Simulation summary

Compound; Symmetry; System; Method; Remark; Result
SrPdIn; Pnma; r2SCAN structure, axes b < a < c; LAK + Boltzmann transport with a constant relaxation time; "the same calculation in r2SCAN missed its lab check on Hall coefficients for a constant mean free path; so anisotropic that a polycrystal's value can lie far from the mean"; "ordinary RH at 295 K (H ∥ a, low-field limit, negative if electron-like) 2.76 ×10⁻¹⁰ m³/C; ordinary RH at 295 K (H ∥ b, low-field limit, negative if electron-like) -1.33 ×10⁻¹⁰ m³/C; initial slope dρ_H/dB of the ordinary Hall resistivity at 295 K for B ∥ c (negative if electron-like) 2.38 ×10⁻¹⁰ m³/C; direction-averaged ordinary low-field Hall coefficient RH at 295 K (negative for electrons) 1.27 ×10⁻¹⁰ m³/C"
intermetallic Hf5Ir3; P63/mcm; r2SCAN structure; r²SCAN + spin-orbit coupling + Boltzmann transport with a constant relaxation time; "the same calculation in r2SCAN missed its lab check on Hall coefficients for a constant mean free path; so anisotropic that a polycrystal's value can lie far from the mean"; "ordinary RH at 295 K (H ∥ a, low-field limit, negative if electron-like) 0.197 ×10⁻¹⁰ m³/C; initial slope dρ_H/dB of the ordinary Hall resistivity at 295 K for B ∥ c (negative if electron-like) -33.1 ×10⁻¹⁰ m³/C; direction-averaged ordinary low-field Hall coefficient RH at 295 K (negative for electrons) -10.9 ×10⁻¹⁰ m³/C"
Nb5Pd4As4 (niobium palladium arsenide); I4/m; r2SCAN structure; HSE06 + Boltzmann transport with a constant mean free path; the same calculation in r2SCAN missed its lab check; "ordinary RH at 295 K (H ∥ a, low-field limit, negative if electron-like) 1.84 ×10⁻¹⁰ m³/C; initial slope dρ_H/dB of the ordinary Hall resistivity at 295 K for B ∥ c (negative if electron-like) 10.4 ×10⁻¹⁰ m³/C; direction-averaged ordinary low-field Hall coefficient RH at 295 K (negative for electrons) 4.68 ×10⁻¹⁰ m³/C"
intermetallic LaPd2In; P63/mmc; r2SCAN structure; r²SCAN + Boltzmann transport with a constant mean free path; this method missed its lab check; "ordinary RH at 295 K (H ∥ a, low-field limit, negative if electron-like) -2.89 ×10⁻¹⁰ m³/C; initial slope dρ_H/dB of the ordinary Hall resistivity at 295 K for B ∥ c (negative if electron-like) -2.00 ×10⁻¹⁰ m³/C; direction-averaged ordinary low-field Hall coefficient RH at 295 K (negative for electrons) -2.59 ×10⁻¹⁰ m³/C"
LaIrAs (lanthanum iridium arsenide); I41md; r2SCAN structure; r²SCAN + Boltzmann transport with a constant mean free path; "this method missed its lab check; a component's sign depends on the scattering that is assumed"; "ordinary RH at 295 K (H ∥ a, low-field limit, negative if electron-like) 3.57 ×10⁻¹⁰ m³/C; initial slope dρ_H/dB of the ordinary Hall resistivity at 295 K for B ∥ c (negative if electron-like) 0.629 ×10⁻¹⁰ m³/C; direction-averaged ordinary low-field Hall coefficient RH at 295 K (negative for electrons) 2.59 ×10⁻¹⁰ m³/C"
intermetallic CaPb; P4/mmm; r2SCAN structure; PBEsol + Boltzmann transport with a constant relaxation time; "the same calculation in r2SCAN missed its lab check on Hall coefficients for a constant mean free path; the lattice has imaginary phonons at 295 K in one or more functionals; the mean Hall coefficient's sign depends on the scattering that is assumed; so anisotropic that a polycrystal's value can lie far from the mean"; "ordinary RH at 295 K (H ∥ a, low-field limit, negative if electron-like) 0.161 ×10⁻¹⁰ m³/C; initial slope dρ_H/dB of the ordinary Hall resistivity at 295 K for B ∥ c (negative if electron-like) -0.464 ×10⁻¹⁰ m³/C; direction-averaged ordinary low-field Hall coefficient RH at 295 K (negative for electrons) -0.047 ×10⁻¹⁰ m³/C"
Ca2SnGe2 (calcium tin germanide); P4/mbm; r2SCAN structure; HSE06 + Boltzmann transport with a constant mean free path; the same calculation in r2SCAN missed its lab check; "ordinary RH at 295 K (H ∥ a, low-field limit, negative if electron-like) -0.776 ×10⁻¹⁰ m³/C; initial slope dρ_H/dB of the ordinary Hall resistivity at 295 K for B ∥ c (negative if electron-like) 6.65 ×10⁻¹⁰ m³/C; direction-averaged ordinary low-field Hall coefficient RH at 295 K (negative for electrons) 1.70 ×10⁻¹⁰ m³/C"
intermetallic LaNiIn; P-62m; r2SCAN structure; PBEsol + Boltzmann transport with a constant mean free path; "the same calculation in r2SCAN missed its lab check; so anisotropic that a polycrystal's value can lie far from the mean"; "ordinary RH at 295 K (H ∥ a, low-field limit, negative if electron-like) 1.09 ×10⁻¹⁰ m³/C; initial slope dρ_H/dB of the ordinary Hall resistivity at 295 K for B ∥ c (negative if electron-like) 6.10 ×10⁻¹⁰ m³/C; direction-averaged ordinary low-field Hall coefficient RH at 295 K (negative for electrons) 2.76 ×10⁻¹⁰ m³/C"
Cu3AsS4; P-43m; r2SCAN structure; r²SCAN + Boltzmann transport with a constant relaxation time; "this method missed its lab check on Hall coefficients for a constant mean free path; the mean Hall coefficient's sign depends on the scattering that is assumed"; initial slope dρ_H/dB of the ordinary Hall resistivity at 295 K (negative if electron-like) -4.78 ×10⁻¹⁰ m³/C
Zr6CoAs2 (zirconium cobalt arsenide); P-62m; r2SCAN structure; r²SCAN + spin-orbit coupling + Boltzmann transport with a constant mean free path; "the same calculation in r2SCAN missed its lab check; so anisotropic that a polycrystal's value can lie far from the mean"; "ordinary RH at 295 K (H ∥ a, low-field limit, negative if electron-like) -1.01 ×10⁻¹⁰ m³/C; initial slope dρ_H/dB of the ordinary Hall resistivity at 295 K for B ∥ c (negative if electron-like) 9.85 ×10⁻¹⁰ m³/C; direction-averaged ordinary low-field Hall coefficient RH at 295 K (negative for electrons) 2.61 ×10⁻¹⁰ m³/C"
Pd3Pb2As; Cmc21; r2SCAN structure, axes c < b < a; r²SCAN + Boltzmann transport with a constant relaxation time; this method missed its lab check on Hall coefficients for a constant mean free path; "ordinary RH at 295 K (H ∥ a, low-field limit, negative if electron-like) -3.59 ×10⁻¹⁰ m³/C; ordinary RH at 295 K (H ∥ b, low-field limit, negative if electron-like) -1.58 ×10⁻¹⁰ m³/C; initial slope dρ_H/dB of the ordinary Hall resistivity at 295 K for B ∥ c (negative if electron-like) -4.44 ×10⁻¹⁰ m³/C; direction-averaged ordinary low-field Hall coefficient RH at 295 K (negative for electrons) -3.20 ×10⁻¹⁰ m³/C"
pentamagnesium digallide (Mg5Ga2); Ibam; r2SCAN structure, axes c < a < b; r²SCAN + Boltzmann transport with a constant relaxation time; "this method missed its lab check on Hall coefficients for a constant mean free path; the mean Hall coefficient's sign depends on the scattering that is assumed"; "ordinary RH at 295 K (H ∥ a, low-field limit, negative if electron-like) -1.07 ×10⁻¹⁰ m³/C; ordinary RH at 295 K (H ∥ b, low-field limit, negative if electron-like) -2.22 ×10⁻¹⁰ m³/C; initial slope dρ_H/dB of the ordinary Hall resistivity at 295 K for B ∥ c (negative if electron-like) 0.920 ×10⁻¹⁰ m³/C; direction-averaged ordinary low-field Hall coefficient RH at 295 K (negative for electrons) -0.791 ×10⁻¹⁰ m³/C"
NbNiSi (niobium nickel silicide); Pnma; r2SCAN structure, axes b < a < c; r²SCAN + spin-orbit coupling + Boltzmann transport with a constant mean free path; "the same calculation in r2SCAN missed its lab check; a component's sign depends on the scattering that is assumed"; "ordinary RH at 295 K (H ∥ a, low-field limit, negative if electron-like) 1.28 ×10⁻¹⁰ m³/C; ordinary RH at 295 K (H ∥ b, low-field limit, negative if electron-like) -1.76 ×10⁻¹⁰ m³/C; initial slope dρ_H/dB of the ordinary Hall resistivity at 295 K for B ∥ c (negative if electron-like) -4.28 ×10⁻¹⁰ m³/C; direction-averaged ordinary low-field Hall coefficient RH at 295 K (negative for electrons) -1.58 ×10⁻¹⁰ m³/C"
Hf5NiSb3 (hafnium nickel antimonide); P63/mcm; r2SCAN structure; r²SCAN + Boltzmann transport with a constant relaxation time; "this method missed its lab check on Hall coefficients for a constant mean free path; the mean Hall coefficient's sign depends on the scattering that is assumed; so anisotropic that a polycrystal's value can lie far from the mean"; "ordinary RH at 295 K (H ∥ a, low-field limit, negative if electron-like) 0.963 ×10⁻¹⁰ m³/C; initial slope dρ_H/dB of the ordinary Hall resistivity at 295 K for B ∥ c (negative if electron-like) -11.0 ×10⁻¹⁰ m³/C; direction-averaged ordinary low-field Hall coefficient RH at 295 K (negative for electrons) -3.01 ×10⁻¹⁰ m³/C"
intermetallic SrHg2; Imma; r2SCAN structure, axes a < b < c; LAK + Boltzmann transport with a constant relaxation time; "the same calculation in r2SCAN missed its lab check on Hall coefficients for a constant mean free path; a component's sign depends on the scattering that is assumed"; "ordinary RH at 295 K (H ∥ a, low-field limit, negative if electron-like) 2.72 ×10⁻¹⁰ m³/C; ordinary RH at 295 K (H ∥ b, low-field limit, negative if electron-like) 16.4 ×10⁻¹⁰ m³/C; initial slope dρ_H/dB of the ordinary Hall resistivity at 295 K for B ∥ c (negative if electron-like) 1.52 ×10⁻¹⁰ m³/C; direction-averaged ordinary low-field Hall coefficient RH at 295 K (negative for electrons) 6.86 ×10⁻¹⁰ m³/C"
intermetallic BaCuSn2; Cmcm; r2SCAN structure, axes c < a < b; PBEsol + Boltzmann transport with a constant mean free path; "the same calculation in r2SCAN missed its lab check; so anisotropic that a polycrystal's value can lie far from the mean"; "ordinary RH at 295 K (H ∥ a, low-field limit, negative if electron-like) 3.03 ×10⁻¹⁰ m³/C; ordinary RH at 295 K (H ∥ b, low-field limit, negative if electron-like) 0.816 ×10⁻¹⁰ m³/C; initial slope dρ_H/dB of the ordinary Hall resistivity at 295 K for B ∥ c (negative if electron-like) -4.79 ×10⁻¹⁰ m³/C; direction-averaged ordinary low-field Hall coefficient RH at 295 K (negative for electrons) -0.315 ×10⁻¹⁰ m³/C"